Calculated properties

According to DFT-PBE, a neutral Ge vacancy (site 2 of 2) in Ge3Si5 in Amm2 (32-atom cell, Si-rich) (remark: doubtful: it includes the strain energy of another functional's geometry) has a formation enthalpy of 2.37 eV.

At the r²SCAN+rVV10 level, neutral Li_i in FeNaF3 in No. 63 (30 atoms per supercell, pure elements as reference) (remark: doubtful: the cell isn't fully relaxed) shows a formation enthalpy of 0.35 eV.

At the DFT-PBE level, neutral Se_i in ordered Hf0.5Zr0.5S1.5Se0.5 in No. 156 (24 atoms per supercell, pure elements as reference) (remark: doubtful: it includes the strain energy of another functional's geometry) shows a formation enthalpy of 2.34 eV.

According to DFT-PBEsol, neutral V_Ti (next to 4 C and 2 N) in Ti3CN2 in No. 139 (30 atoms per supercell, pure elements as reference) has a formation enthalpy of 6.39 eV.

At the DFT (LDA) level, neutral Sn_Ge in ordered Sn0.25Ge0.5Si0.25O2 in No. 12 (36 atoms per supercell, pure elements as reference) shows a formation enthalpy of 0.56 eV.

According to DFT-PBE, neutral B_i in NbTaCN in No. 160 (28 atoms per supercell, pure elements as reference) (remark: doubtful: it includes the strain energy of another functional's geometry) has a formation enthalpy of 4.45 eV.

At the DFT (r2SCAN) level, neutral P_In in ordered In0.25Ga0.5Al0.25P in No. 38 (32 atoms per supercell, pure elements as reference) shows a formation enthalpy of 2.64 eV.

According to DFT-PBEsol, a neutral Li interstitial in Y2HfTiO7 in Cm (33-atom cell, from the pure elements) has a formation enthalpy of 0.23 eV.

According to RPBE, neutral V_O (site 2 of 4) in ZrSiO4 in No. 44 (36 atoms per supercell, pure elements as reference) (remark: doubtful: it includes the strain energy of another functional's geometry) has a formation enthalpy of 4.57 eV.

At the SevenNet-l3i5 (machine-learned potential) level, neutral Ag_Au in Ag3Au in No. 65 (supercell size: 32 atoms, chemical potential limit: Au-rich) shows a formation enthalpy of 0.18 eV.

According to DFT-PBE, neutral V_Nb in Ti3NbSi4 in No. 47 (32 atoms per supercell, pure elements as reference) has a formation enthalpy of 1.50 eV.

According to DFT-PBEsol, neutral Sn_Ge (next to 4 Si) in ordered Sn0.125Ge0.625Si0.25 in No. 156 (32 atoms per supercell, pure elements as reference) has a formation enthalpy of 0.28 eV.

According to PET-OMAD-S (machine-learned potential), a neutral Rh vacancy (next to 4 Hf, 1 In, 3 Li and 6 Rh) in LiHf2Rh4In in R-3m (32-atom cell, from the pure elements) has a formation enthalpy of 2.24 eV.

At the DFT-PBE level, neutral O_i in TaC in No. 139 (biaxially strained by -1.6% in the (001) plane, supercell of 32 atoms, carbon-rich) shows a formation enthalpy of 2.86 eV.

At the DFT-PBEsol level, neutral As_i in In3P2As in No. 25 (24 atoms per supercell, pure elements as reference) (remark: doubtful) shows a formation enthalpy of 2.72 eV.

At the MACE-MPA-0 (machine-learned potential) level, neutral V_Ga in ordered Al0.5Ga0.5N in No. 166 (28 atoms per supercell, pure elements as reference) shows a formation enthalpy of 2.14 eV.